Mg-Pt-Cu compound MgPt4Cu3 (Pmma) | DFT (r2SCAN) | average partial charge on magnesium by Bader partitioning: 1.63 e | average partial charge on platinum by Bader partitioning: -0.67 e | average partial charge on copper by Bader partitioning: 0.34 e
C44H32 (P-1) | r²SCAN+rVV10 | average partial charge on carbon by Bader partitioning: -0.02 e | average partial charge on hydrogen by Bader partitioning: 0.03 e
Ba5Sb3F (I4/mcm) | r²SCAN+rVV10 | average partial charge on barium by Bader partitioning: 1.31 e | average partial charge on antimony by Bader partitioning: -1.88 e | average partial charge on fluorine by Bader partitioning: -0.88 e
CaBiOsO6 (calcium bismuth osmium oxide) (P-31c) | DFT (r2SCAN) | average partial charge on calcium by Bader partitioning: 1.66 e | average partial charge on bismuth by Bader partitioning: 2.16 e | average partial charge on osmium by Bader partitioning: 2.64 e | average partial charge on oxygen by Bader partitioning: -1.08 e
Y-Rh-Pt-Al compound Y2RhPtAl4 (Amm2) | DFT (r2SCAN) | average partial charge on yttrium by Bader partitioning: 1.67 e | average partial charge on rhodium by Bader partitioning: -3.69 e | average partial charge on platinum by Bader partitioning: -3.98 e | average partial charge on aluminum by Bader partitioning: 1.08 e
Sr-Mg-Ag compound SrMg8Ag4 (I4/mmm) | DFT (r2SCAN) | average partial charge on strontium by Bader partitioning: 1.27 e | average partial charge on magnesium by Bader partitioning: 1.09 e | average partial charge on silver by Bader partitioning: -2.50 e
Sr2Pd4AgSn3 (P-4m2) | DFT (r2SCAN) | average partial charge on strontium by Bader partitioning: 1.44 e | average partial charge on palladium by Bader partitioning: -0.80 e | average partial charge on silver by Bader partitioning: -0.19 e | average partial charge on tin by Bader partitioning: 0.17 e
CaZr2H7 (calcium zirconium hydride) (I4mm) | DFT (r2SCAN) | average partial charge on calcium by Bader partitioning: 1.45 e | average partial charge on zirconium by Bader partitioning: 1.76 e | average partial charge on hydrogen by Bader partitioning: -0.71 e
Hf3CuO (hafnium copper oxide) (Cmcm) | DFT (r2SCAN) | average partial charge on hafnium by Bader partitioning: 1.13 e | average partial charge on copper by Bader partitioning: -1.86 e | average partial charge on oxygen by Bader partitioning: -1.53 e
Ca-Y-Pd-Al compound CaY2Pd3Al3 (Amm2) | DFT (r2SCAN) | average partial charge on calcium by Bader partitioning: 1.34 e | average partial charge on yttrium by Bader partitioning: 1.66 e | average partial charge on palladium by Bader partitioning: -2.24 e | average partial charge on aluminum by Bader partitioning: 0.69 e
Ba2LaMoO6 (C2/m) | r²SCAN+U | average partial charge on barium by Bader partitioning: 1.58 e | average partial charge on lanthanum by Bader partitioning: 2.08 e | average partial charge on molybdenum by Bader partitioning: 2.66 e | average partial charge on oxygen by Bader partitioning: -1.32 e
C12H17FN2O3 (P-1) | r²SCAN+rVV10 | average partial charge on carbon by Bader partitioning: 0.50 e | average partial charge on hydrogen by Bader partitioning: 0.05 e | average partial charge on oxygen by Bader partitioning: -1.21 e | average partial charge on nitrogen by Bader partitioning: -1.29 e | average partial charge on fluorine by Bader partitioning: -0.67 e
Mn-Pd-Zn compound MnPd6Zn5 (Cmmm) | DFT (r2SCAN) | average partial charge on manganese by Bader partitioning: 0.89 e | average partial charge on palladium by Bader partitioning: -0.52 e | average partial charge on zinc by Bader partitioning: 0.45 e
Cs3KPo2O6 (P-3m1) | r²SCAN+rVV10 | average partial charge on cesium by Bader partitioning: 0.84 e | average partial charge on potassium by Bader partitioning: 0.87 e | average partial charge on polonium by Bader partitioning: 1.93 e | average partial charge on oxygen by Bader partitioning: -1.21 e
Ba2NiNpS5 (barium nickel neptunium sulfide) (Cmc2_1) | r²SCAN+rVV10 | average partial charge on barium by Bader partitioning: 1.48 e | average partial charge on nickel by Bader partitioning: 0.74 e | average partial charge on neptunium by Bader partitioning: 2.01 e | average partial charge on sulfur by Bader partitioning: -1.14 e
TlAgInCl6 (thallium silver indium chloride) (C2) | r²SCAN+rVV10 | average partial charge on thallium by Bader partitioning: 0.81 e | average partial charge on silver by Bader partitioning: 0.85 e | average partial charge on indium by Bader partitioning: 1.74 e | average partial charge on chlorine by Bader partitioning: -0.57 e